First-principles data

Within optB88-vdW, Ni2 Pt2 Ti1 in C2/m, #12 (remark: doubtful: it includes the strain energy of another functional's geometry) is found to have a formation enthalpy of -0.5 eV atom⁻¹.
Within vdW-DF-C09, CaLaIrCu in P3m1 is found to have a formation enthalpy of -0.3 eV atom⁻¹.
Within SevenNet-l3i5 (machine-learned potential), Ba3 In4 O9 in R32, #155 is found to have a formation enthalpy of -2.0 eV atom⁻¹.
Within r²SCAN+D3(BJ), ordered NbSe1.75S0.25 in P3m1, #156 is found to have a formation enthalpy of -1.0 eV atom⁻¹.
Ca3MgRh4N4 in I-42m was studied in r²SCAN, where its formation enthalpy equals -0.6 eV atom⁻¹.
Bi3 Ga2 In4 P3 in Pmm2, #25 was studied in r²SCAN+D4, where its formation enthalpy equals -0.1 eV atom⁻¹.
Within PBEsol, ordered LaZn0.5Cd0.5 in Pmm2, #25 is found to have a formation enthalpy of -0.3 eV atom⁻¹.
zinc-blende BP in F-43m, #216 was studied in PET-OMat-S (machine-learned potential), where its formation enthalpy equals -0.4 eV atom⁻¹. Measurements on it find a formation enthalpy of -29 kcal/mol (cubic, 295 K, from violet phosphorus).
Cu2 In4 P1 S4 Sb1 in C222, #21 was studied in PBEsol, where its formation enthalpy equals -0.3 eV atom⁻¹.
LaCo2Ga2B in P4/mmm was studied in OFR2 (remark: doubtful: it includes the strain energy of another functional's geometry), where its formation enthalpy equals -0.5 eV atom⁻¹.
MgTiTeO6 in P312 was studied in HSE06, where its formation enthalpy equals -2.1 eV atom⁻¹.
L12 NiAu3 in Pm-3m was studied in r²SCAN, where its formation enthalpy equals 0.1 eV atom⁻¹.